First-principles data

| Compound | Space group | Theory | Modulus of elasticity in shear [GPa] | Elastic modulus [GPa] |
|---|---|---|---|---|
| orthorhombic Nb4IrB4 | Immm | r2SCAN | 154 | 389 |
| GaAlN2 | Pmc21 | r2SCAN | 122 | 306 |
| trigonal Ir2Si3 | P-3m1 | r2SCAN | 64 | 175 |
| cubic Mn15RuN16 | Im-3m | r2SCAN | 122 | 308 |